compound  space group  system  theory  result  measured
lithium chromium manganese oxide (LiCrMn₃O₈)  P-1, No. 2  -  DFT-PBEsol  unit-cell parameter a 5.615 angstrom; b-axis length 5.627 angstrom; c lattice constant 5.956 angstrom; mass density 4.246 g/cm³; average nearest-neighbor distance ⟨dNN⟩ 1.919 angstrom  -
HfNb2CN2  P3m1  -  DFT (r2SCAN)  unit-cell parameter a 3.169 angstrom; c lattice constant 7.757 angstrom; mass density 9.955 g/cm³; average nearest-neighbor distance ⟨dNN⟩ 2.225 angstrom  -
Fe-Pt compound FePt₃  P4/mmm, No. 123  -  DFT-PBEsol  unit-cell parameter a 3.866 angstrom; c lattice constant 3.825 angstrom; mass density 18.62 g/cm³; average nearest-neighbor distance ⟨dNN⟩ 2.719 angstrom; shortest Fe–neighbor distance in the first coordination shell 2.719 angstrom; d_max from Fe to its first coordination shell 2.734 angstrom  FePt3 (isoferroplatinum, Pm-3m): density 18.42 g/cm³ (calculated from X-ray cell)
vanadium tin sulfide (VSnS₄)  Cmmm, No. 65  at 3 GPa  DFT-PBEsol  unit-cell parameter a 7.929 angstrom; b-axis length 7.968 angstrom; c lattice constant 3.710 angstrom; mass density 4.222 g/cm³; average nearest-neighbor distance ⟨dNN⟩ 2.350 angstrom; average V-site bond length (6 nearest neighbors) 2.328 angstrom  -